First-principles data

H⁺ dissociation from C2H4N3⁺ (the conjugate acid of C2H3N3) in aqueous medium, ligand, in any protonation state: 1,2,3-triazole
functional: r²SCAN-D4/SMD//B3LYP-D4 with no outer waters and a literature proton hydration energy
remark: the same calculation in ωB97M-V/SMD missed its lab check; the method's mean absolute error on like measurements is 3.4 log units
pKa at 25 °C: -0.8

TiAl3 (I4/mmm, #139), gold on the aluminum site, most favorable crystallographically distinct site
functional: optB86b-vdW on r²SCAN geometries
remark: not checked against measurements
solution energy (against bulk Au and bulk Al): 0.10 eV